Within r²SCAN, an O atom (bonded to 1 Ga and 2 Zn at 1.83 to 1.96 Å) in a-GaZnO (Ga:Zn = 1:5) (defect-free quenched configuration #5) (remark: such values missed their lab check; a learned potential made the glass) is found to have a NQCC C_Q for ¹⁷O of 4.72 MHz and an electric field gradient asymmetry parameter of 0.54.

the FeNi(001) surface [P4/mmm, tetragonal] (L1₀, 17.7 Å slab, relaxed 1×1 cell, cleaved between planes 1.77 Å apart into Ni- and Fe-terminated faces, on the Fe-terminated face, Ni atom 1.74 Å below the top atom) was studied in PBEsol, where its out-of-plane displacement Δz from the bulk site (positive outward) equals 0.01 Å, its magnitude of the lateral shift from the unrelaxed bulk position equals 0.00 Å, its net Bader charge equals -0.24 e, its closest Ni-Fe contact equals 2.465 Å and its local magnetic moment equals 0.69 Bohr magnetons.

Within r²SCAN, an O atom (bonded to 1 In and 2 Ga; 2.90 Å from the defect) at an O vacancy with one H 2.7 Å away (charge -1; as H on metal; the missing O was bonded to 2 In and 1 Zn; the metals nearest to the vacant site are Zn at 1.7 Å, In at 1.7 Å, In at 2.3 Å, Zn at 3.2 Å and In at 3.3 Å) in amorphous InGaZnO<sub>4</sub> with a low mass density of 5.53 g cm⁻³ (remark: such values missed their lab check; a learned potential made the glass; metals trap two of the electrons, and in HSE06 such forms are almost never as stable as charge +1) is found to have a NQCC C_Q for ¹⁷O of 4.06 MHz and an electric field gradient asymmetry parameter of 0.32.

the hydrolytic cleavage of the Si–N bond in water, aided by H<sub>3</sub>PO<sub>4</sub>, at a SiH-NH vertex of the otherwise H-capped Si<sub>4</sub>(NH)<sub>6</sub> cage used to model silicon nitride (associative alternative to the lowest reaction path identified, at 1 M etchant with 3 more explicit waters) was studied in r2SCAN-D4/SMD//B3LYP-D4 (remark: this method missed its lab check; ωB97M-V's Si-N barriers are far below those from measured etch rates), where its ΔG‡ at 25 °C (maximum rise in G from the reactants or any prior minimum) equals 19.9 kJ/mol.

Within PBEsol, an ordered alloy formed by replacing 1 out of every 16 W atoms with Mo in W (wolfram) [Im-3m, cubic] (charge-neutral W<sub>15</sub>Mo cell with Pm-3m symmetry, uniaxial tensile loading along [100], all other stress components relaxed to zero) (remark: not checked against measurements; earlier instabilities weren't tested; too small to tell from the k-mesh's error) is found to have a change in ideal tensile strength relative to the pure host of 0.0 %.

Within r2SCAN+rVV10//rev-vdW-DF2, the reaction Hf(N(CH3)2)4(NH)* + H* → Hf(N(CH3)2)3(NH)* + HN(CH3)2* on Hf/N-terminated HfN(100) (remark: this method puts whole depositions too far uphill) is found to have an energy of reaction with all species adsorbed separately of 0.50 eV.

Within LDA on r2SCAN+rVV10 geometries, a shorted capacitor of wurtzite Al0.67Sc0.33N (0001) between W(110) electrodes (8 cation planes thick, ordered alloy with zigzag chains of the rarer cation, bcc W strained to fit the film, abrupt single-domain model, with 1/3 N removed for each outermost cation at its top interface, at the top electrode) (remark: the same calculation in r2SCAN+rVV10 missed its lab check; includes any change in the interface's bonding) is found to have an n-type SBH difference between polarization states (away from minus toward the electrode) of -0.14 eV.

An O atom (bonded to 2 Ga and 1 Zn; 2.99 Å from the defect) at interstitial H (charge -1; as H on metal; nearest metals Zn at 1.6 Å, Zn at 1.7 Å, Ga at 2.7 Å, Zn at 3.0 Å and Ga at 3.5 Å) in a-GaZnO (Ga:Zn = 1:2) was studied in HSE06 on r2SCAN geometries (remark: such values missed their lab check; a learned potential made the glass; usually not the lowest form at this charge; includes a lasting rearrangement of the glass), where its NQCC C_Q for ¹⁷O equals 5.31 MHz.

Within optB88-vdW//rev-vdW-DF2, the reaction HI* → H* + I* on Al/Ni-terminated NiAl(110) precovered with 7.5 I per nm² (0.94 nm² cell) (remark: the same calculation in rev-vdW-DF2 missed its lab check on clean surfaces' barriers; the layer rearranges into a higher form than its reference, and a lower one may exist; the barrier may be too high, as the path starts above the reactants' lowest state) is found to have a reverse activation barrier from the separately adsorbed products of 0.80 eV.

A Ga atom (bonded to 4 O; 3.71 Å from the defect) at two interstitial H from a split H2 (charge 0; as one H on metal and a hydroxyl; the metals nearest to either H are In at 1.8 Å, Ga at 2.3 Å, In at 2.7 Å, In at 2.7 Å and In at 2.8 Å) in amorphous In-Ga oxide (In:Ga = 1:1) was studied in LAK on r2SCAN geometries (remark: such values missed their lab check; a learned potential made the glass), where its ⁷¹Ga quadrupole coupling constant (C_Q) equals 18.0 MHz.

Within binary-encounter-Bethe (BEB) theory on G0W0 levels//ωB97X-D3(BJ), gaseous SnMe(OMe)2 (name: dimethoxo(methyl)tin) (remark: not checked against measurements) is found to have an electron energy at the ionization cross section maximum of 74 eV.

Within r2SCAN+rVV10//rev-vdW-DF2, the reaction CH3CHCHC* → CH2CHCHC* + H* on Ni/Si-terminated NiSi(010) (axes b < a < c) (remark: the same calculation in rev-vdW-DF2 missed its lab check) is found to have a transition-state energy relative to the adsorbed reactant of 1.14 eV.

Within LAK on r2SCAN+rVV10 geometries, 2H-WSe<sub>2</sub> (P63/mmc) substitutionally doped with rhenium to 3.2×10²⁰ cm⁻³ (2% of the tungsten sites) (layered bulk, q = 0 dopants in a periodic supercell, cell fixed at the host r2SCAN+rVV10 lattice, dopant site mm2, spin-orbit coupling not included) (remark: not checked against measurements; another form is close in energy, and other methods may prefer it; one dopant per cell can't show mixed charge states) is found to have a number of free carriers per dopant atom in the host bands of 0.00.

Within transition-state theory on rev-vdW-DF2//r2SCAN+rVV10, the reaction O-Si(NMe2)3* + H2O → O-Si(NMe2)2(OH)* + HNMe2 (co-reactant's ligand exchange; following O-H* + Si(NMe2)4 → O-Si(NMe2)3* + HNMe2; the grafted Si is bonded to one O of the surface) on low-cristobalite SiO<sub>2</sub>(101) carrying 4.9 single (Q³) SiOH groups per 100 Å² (computational cell spanning 1.63 nm^2) (remark: r2SCAN+rVV10 missed its lab check on barriers) is found to have a log10 of the gas-surface reaction rate per available site (s⁻¹) at a reactant partial pressure of 1 Torr and 100 °C of -5.7, a log10 of the gas-surface reaction rate per available site (s⁻¹) at a reactant partial pressure of 1 Torr and 200 °C of -4.3, a log10 of the gas-surface reaction rate per available site (s⁻¹) at a reactant partial pressure of 1 Torr and 300 °C of -3.4, a log10 of the gas-surface reaction rate per available site (s⁻¹) at a reactant partial pressure of 1 Torr and 400 °C of -2.8, a log10 k for the surface reaction of the adsorbed reactant (k in s⁻¹, 100 °C) of -3.1 and a log10 k for the surface reaction of the adsorbed reactant (k in s⁻¹, 200 °C) of 0.0.

The band of the O-H stretch of weakly hydrogen-bonded OH bonded to two Al and Hf (2 modes per cell) at the reacting site before the step O-H* + (O)2HfCl2* → (O)3HfCl* + HCl (earlier: HfCl4 binds at O-H and loses Cl as HCl, then the grafted group loses Cl as HCl to another O-H) on hydroxylated α-Al2O3(0001), with 15.3 bridging OH per nm² (1.4 nm² cell) was studied in PBEsol (remark: not checked against measurements; rough, from few k-points), where its infrared intensity per cell, sum of the two in-plane polarizations equals 630 km/mol.

Within ωB97M-V//ωB97X-D3(BJ), the gas-phase dissociation Mn(SiH3)(CO)5⁺ → Mn(SiH3)(CO)4⁺ (rearranged) + CO (remark: not checked against measurements; far from the other functionals; the double hybrid and the other functionals disagree) is found to have a D(0 K) of 0.89 eV.

an extra Ti atom in hydrogenated amorphous silicon carbonitride (SiCN:H) with 39% H (charge +1, mean over cells) was studied in r²SCAN (remark: not checked against measurements; the glass is a bond-switching model; an electronic state is unsure; a lower path may be missing; a saddle is unconfirmed), where its ΔE‡ for 10 Å migration from the lowest-energy site equals 3.41 eV.

Within RPBE on PBEsol geometries, Au on Al's site at the 1/2⟨110⟩ 60° dislocation in Al [Fm-3m] (Burgers vector 1/2⟨110⟩, line along ⟨110⟩, glide plane (111), one defect per 8.5 Å of line) (remark: the same calculation in r2SCAN missed its lab check) is found to have a binding energy to the dislocation (positive = attractive) of 0.13 eV.

the gas-phase reaction Ga(CH<sub>3</sub>O)(CH<sub>3</sub>)<sub>2</sub> + CH<sub>3</sub>OH → Ga(CH<sub>3</sub>O)<sub>2</sub>(CH<sub>3</sub>) + CH<sub>4</sub> was studied in ωB97M-V//ωB97X-D3(BJ), where its Eckart tunnelling correction κ for the highest-energy TS at 100 °C equals 4.2, its Eckart tunnelling correction κ for the highest-energy TS at 200 °C equals 2.3, its Eckart tunnelling correction κ for the highest-energy TS at 300 °C equals 1.7 and its Eckart tunnelling correction κ for the highest-energy TS at 400 °C equals 1.5.

Cl interstitial in amorphous In-Ga-Zn-O (In:Ga:Zn = 4:1:1) (site-averaged value) was studied in HSE06 (relaxed in HSE06) + transition-state theory with r2SCAN prefactors (remark: a learned potential made the glass; not checked against measurements; a lower hop is often missed; one hop doesn't show how mobile it is), where its lg of the lowest-barrier Cl migration-hop rate in s⁻¹, charge -1, at 100 °C equals -9.0, its lg of the lowest-barrier Cl migration-hop rate in s⁻¹, charge -1, at 250 °C equals -2.5 and its lg of the lowest-barrier Cl migration-hop rate in s⁻¹, charge -1, at 400 °C equals 1.0.

adsorbed H<sub>2</sub> on Si-terminated TaSi<sub>2</sub>(10-12) carrying 5.2 pre-adsorbed Cl per nm² (periodic surface cell of 1.53 square nanometres) was studied in RPBE//rev-vdW-DF2 (remark: a rough estimate, and no saddle), where its penetration barrier through the adlayer, relative to the gas-phase molecule equals 0.11 eV.

Within DD-PBE0 on HSE06 geometries, a Ni-for-Sn substitution (Ni<sub>Sn</sub>) in tetragonal rutile tin(IV) oxide (charge -1, spin 3/2, about D2h symmetry, nucleus: Sn with 6 O at 2.06 to 2.07 Å, 5.74 Å from the atom with the most spin, mean of 8 alike) (remark: the ground state is unsure; the isotropic part lacks core polarization) is found to have an isotropic ¹¹⁹Sn hyperfine coupling constant A<sub>iso</sub> of 1.95 MHz and an axial component b of the tin-119 hyperfine tensor (A∥ = A<sub>iso</sub> + 2b) of -0.15 MHz.

Within r²SCAN, Cl substituting for Ir at the coincidence interface of IrAl(110) with Ta-terminated WC-type TaN(0001) (solute substitution for Ir at a distance of 0.6 Å from the interface plane, one solute per 1.14 nm², 9:16 surface-cell coincidence, 5.9° rotation, strain on TaN -0.4% and -4.2%) (remark: not checked against measurements; an idealized interface, with no sites tried inside the TaN) is found to have a bulk-to-segregation-site energy difference for the solute, substitutional in bulk IrAl as reference (negative = exothermic segregation) of -1.47 eV.

the aqueous oxidation of the Si-As bond of SiH2(OH)-AsH2 (a cluster model of arsenic-doped silicon) by H2O2 with F⁻ (3 extra waters included explicitly, relative to the preassociated etchant at 1 M, multistep oxidation path) was studied in B3LYP-D4/C-PCM (remark: this method missed its lab check), where its ΔG(lower → upper point) at T = 25 °C using the barrier-determining pair from ωB97M-V equals 65.9 kJ/mol.